DFT results

With r2SCAN ΔSCF on r2SCAN+rVV10 geometries, we obtain for a C atom (bonded to H, O and 2 C) of intact adsorbed AlMe2(OiPr) on (101) face of alpha-cristobalite SiO2 with 2.4 O-bound trimethylsilyl groups and 2.4 OH groups per square nanometre (surface coverage 0.61 nm⁻²) (remark: its lab check passed, but had no case like this; one of several forms of this termination) a core-level C 1s binding energy (from the vacuum level of the adsorbate-free surface, calibrated to one measured line) of 290.37 eV.
With ωB97M-V//ωB97X-D3(BJ), we obtain for the gas-phase protolysis Pt(CH3)2(cod) + N2H4 → Pt(NH2NH)(CH3)(cod) + CH4 (cod: 1,5-cyclooctadiene) (remark: this method missed its lab check on transition metals' reaction enthalpies) a reaction enthalpy at 298 K of -30.9 kJ/mol, a Gibbs energy of reaction at 100 °C and 1 bar of -20.3 kJ/mol, a Gibbs energy of reaction at 200 °C and 1 bar of -17.4 kJ/mol, a Gibbs energy of reaction at 300 °C and 1 bar of -14.4 kJ/mol and a Gibbs energy of reaction at 400 °C and 1 bar of -11.5 kJ/mol.